{"compound": "La2InGaO6", "space_group": "P2_1/c", "method": "TM", "remark": "doubtful: it includes the strain energy of another functional's geometry", "energy of mixing from LaInO3 and LaGaO3 in the Pnma structure [meV/atom]": 15.77}
{"compound": "La4In3GaO12", "space_group": "P-1", "method": "B3PW91", "remark": "doubtful: it includes the strain energy of another functional's geometry", "energy of mixing from LaInO3 and LaGaO3 in the Pnma structure [meV/atom]": 14.69}